First-principles data

[DFT (LDA)] GaSbSc2SeTe5 [Pm, #6] (remark: doubtful: it includes the strain energy of another functional's geometry): energy of mixing ΔE_mix (reference states: GaSb3SeTe5 and GaSc3SeTe5, both in space group Pm) = 2.514 meV atom⁻¹